{"formula": "inward diffusion of H at the stepped Ir(211) surface", "case": "the most weakly bound atom of an adsorbed layer of 15.1 H atoms/nm² (11 per cell), with the others left on the surface, from its most stable site on the surface to that up to 2.15 Å deep, no tunneling", "xc": "rev-vdW-DF2 + harmonic transition-state theory", "remark": "not checked against measurements; a lower route may have been missed", "base-10 logarithm of the rate constant in s⁻¹ at 200 °C": -1.6, "base-10 logarithm of the rate constant in s⁻¹ at 300 °C": 1.0, "base-10 logarithm of the rate constant in s⁻¹ at 400 °C": 2.8}
{"formula": "Rh(PF3)* on Si-terminated RhSi(011) (MnP prototype, b < a < c) at a preadsorbed Si coverage of 15.2 nm⁻²", "case": "simulation cell of 1.58 nm² in the surface plane", "xc": "RPBE//rev-vdW-DF2", "remark": "the same calculation in rev-vdW-DF2 missed its lab check on clean surfaces", "formation energy w.r.t. Rh(s) + HF(g) + PH3(g) + H2(g) [eV]": -2.97, "ΔΔE_ads vs. clean surface (positive = weaker binding) [eV]": -1.16}
{"formula": "CF2 adsorption complex on clean Nb(110)", "case": "coverage 0.81 per nm², reacted: split into CF (on Nb) and F (on Nb), 1 C-F bond opened", "xc": "vdW-DF2", "remark": "the same calculation in r2SCAN+rVV10 missed its lab check; other products may be lower", "reaction energy for chemisorption from the gas, with reaction at the surface (negative = exothermic) [eV]": -5.14}
{"formula": "freestanding (011)-oriented Hf0.5Zr0.5O2 thin film 8 cation layers thick, cut from the ferroelectric orthorhombic Pca2_1 phase", "case": "alternating hafnium and zirconium planes, polar along c, strained +1.5% in both in-plane directions, both faces bare", "xc": "r2SCAN+rVV10", "remark": "not checked against measurements; it may have no barrier to the lower form; only metastable", "mid-film polar off-centering as a proportion of bulk, measured along the bulk off-centering direction [%]": 66, "mid-film cation–anion polar displacement (in-plane magnitude) [Å]": 0.200, "out-of-plane cation displacement relative to the anions at the slab centre (towards the positive face) [Å]": 0.059}
{"formula": "(0001)-oriented α-Al2O3 with a hydroxylated surface (15.3 bridging OH sites/nm²)", "case": "band of the bend of OH bonded to two Al (the higher in wavenumber of 2 such; 5 modes per cell) at the reacting site before the step O-H* + RuCp2 → O-Ru(C5H5)* + CpH, lateral cell size 1.4 nm²", "xc": "DFT-PBEsol", "remark": "not checked against measurements", "IR intensity per cell from the dynamic dipole normal to the surface [km/mol]": 51}
{"formula": "hydroxylated bixbyite In2O3(111), with 3.4 bridging OH per nm²", "case": "surface In atom (bonded to 5 O, and to O of the adsorbate; 1.3 Å below the adsorbate-free surface's top heavy atom; one of 3 alike) beside the adsorbed product of the step OH* + H2O2 → OOH* + H2O, coverage 0.56 per nm²", "xc": "r2SCAN ΔSCF on r2SCAN+rVV10 geometries", "remark": "the product may have lower forms", "binding energy offset of the indium 3d5/2 photoemission peak from the substrate's own peak [eV]": 0.44, "initial-state In 3d5/2 chemical shift referenced to the substrate signal [eV]": 0.29, "final-state contribution to the In 3d5/2 core-level shift relative to the substrate peak [eV]": 0.15}
{"formula": "amorphous In-Ga-Zn oxide (In:Ga:Zn = 2:1:1)", "case": "O atom (bonded to 1 In, 1 Ga and 2 Zn; 2.95 Å from the defect) at an O vacancy with one H 3.1 Å away (charge -1; as H on metal; the missing O was bonded to 1 Ga and 2 Zn; the metals nearest to the vacant site are Zn at 1.6 Å, Ga at 1.6 Å, Zn at 2.2 Å, Zn at 2.6 Å and In at 3.3 Å)", "xc": "LAK on r2SCAN geometries", "remark": "such values missed their lab check; a learned potential made the glass; the structure isn't a minimum in HSE06; it may ionize in a larger cell; metals trap two of the electrons, and in HSE06 such forms are almost never as stable as charge +1", "C_Q(¹⁷O) [MHz]": 2.44}
{"formula": "mono-H-terminated Si(110), one H per top-layer Si", "case": "etch step (*Si)Si(OH)3 + OH(g) → *Si• + Si(OH)4(g) (OH• breaking the last Si-Si back bond; once the site has reacted with 2 H2O), lateral cell area of 1.25 nm²", "xc": "r2SCAN+rVV10", "remark": "not checked against measurements", "ΔEr from isolated reactants to desorbed products [eV]": -4.38}
{"formula": "SiH3N(CH3)2* → N(CH3)2* + SiH3* on Br-precovered, Si-terminated TaSi2(10-12) (7.9 Br/nm²)", "case": "simulation cell of 1.53 nm² in the surface plane", "xc": "rev-vdW-DF2", "remark": "the layer has a lower arrangement that the search missed; the saddle has no imaginary mode on a rigid slab; the surface itself rearranges; the layer rearranges into a higher form than its reference, and a lower one may exist; may include a further rebuilding of the surface; a lower path, on which other bonds change too, may exist", "N-Si bond length in the transition state (breaking bond) [Å]": 2.19, "Bader charge on the adsorbate in the transition state (net) [e]": -0.53, "ZPVE correction to the forward barrier height [eV]": 0.03}
{"formula": "Mo(C6H6)2* dissociation into Mo(C6H6)* and C6H6* on Mo(321) with 6.6 preadsorbed CO per nm²", "case": "simulation cell of 1.67 nm² in the surface plane", "xc": "rev-vdW-DF2", "remark": "the saddle has no imaginary mode on a rigid slab; a lower path may have been missed", "Mo-C bond length in the transition state (breaking bond) [Å]": 3.06, "Bader charge on the adsorbate in the transition state (net) [e]": -1.23, "ZPVE correction to the forward barrier height [eV]": -0.03}
{"formula": "aqueous GaCl2(H2O)-OGa(OH)2(H2O) + H3PO4 reaction (Ga–O cleavage, Ga2O3 cluster model)", "case": "plus 3 explicit H2O, etchant conc. 1 M, route beginning with attachment of the incoming group to the metal", "xc": "ωB97M-V/SMD//B3LYP-D4", "remark": "this method missed its lab check; the change with temperature is unreliable; a structure keeps a stray imaginary mode; the metal has fewer neighbors than in many solids, so may react far more easily than its film; the metal may hold too few waters; ωB97M-V's barriers on metals are below measured ones; forms with a further bridge, which can be much lower, were left out", "overall free-energy barrier ΔG‡ (80 °C, largest climb from the reactants or any earlier minimum) [kJ/mol]": 35.5, "log10 of the Eyring rate constant per bond (s⁻¹) at 80 °C and 1 M etchant": 7.6, "overall free-energy barrier ΔG‡ (160 °C, largest climb from the reactants or any earlier minimum) [kJ/mol]": 37.3, "log10 of the Eyring rate constant per bond (s⁻¹) at 160 °C and 1 M etchant": 8.5}
{"formula": "a-In–Ga–Zn–O with cation ratio In:Ga:Zn = 2:1:3", "case": "O atom (bonded to 1 Ga and 2 Zn; 2.79 Å from the defect) at an O vacancy with two H 3.6 and 3.9 Å away (charge +2; as one H on metal and a hydroxyl; the missing O was bonded to 1 In and 3 Zn; the metals nearest to the vacant site are Zn at 1.7 Å, Zn at 2.2 Å, Zn at 2.2 Å, In at 2.5 Å and Zn at 3.0 Å)", "xc": "DFT-r2SCAN", "remark": "such values missed their lab check; a learned potential made the glass", "C_Q(¹⁷O) [MHz]": -3.70, "EFG asymmetry parameter η": 0.89}
{"formula": "W", "sg": "Im-3m", "case": "Co substituting for W at a ⟨100⟩ edge dislocation, slip vector ⟨100⟩ on (011), line sense along ⟨011⟩, one defect per 8.9 Å of dislocation length", "xc": "DFT-PBEsol", "distance between Co and its closest neighboring atom at the core [Å]": 2.45, "Löwdin Q(Co), core site [e]": 0.38, "distance of the lowest-energy site from the dislocation core centre [Å]": 1.8, "ΔV/V (Voronoi) of its most favorable site in the clean core [%]": -5.7}
{"formula": "MgO", "sg": "Fm-3m", "case": "Co on Mg's site, charge +2, spin 1/2, about D3d symmetry, nucleus: Co with 6 O at 1.92 Å, part of the defect and with the most spin", "xc": "PBEsol on HSE06 geometries", "remark": "not checked against measurements; a mean over unlike nuclei or directions; another electronic state than HSE06's", "⁵⁹Co nuclear quadrupole coupling constant [MHz]": -46.2}
{"formula": "aniline adsorbed on α-cristobalite SiO2(101) with 4.9 Cl per nm²", "case": "molecular adsorption, coverage 0.61 nm⁻²", "xc": "ωB97M-V//r2SCAN+rVV10", "remark": "not checked against measurements", "E_slab+ads − E_slab − E_ads,free [eV]": -0.47}
{"formula": "a-In–Ga–Zn–O with cation ratio In:Ga:Zn = 3:2:1", "case": "O atom (bonded to 2 In and 1 Ga; 2.82 Å from the defect) at interstitial H (charge -1; as H on metal; nearest metals Ga at 1.6 Å, Zn at 1.8 Å, Ga at 2.9 Å, Ga at 3.2 Å and In at 3.4 Å)", "xc": "HSE06 on r2SCAN geometries", "remark": "such values missed their lab check; a learned potential made the glass; usually not the lowest form at this charge", "C_Q(¹⁷O) [MHz]": 6.03}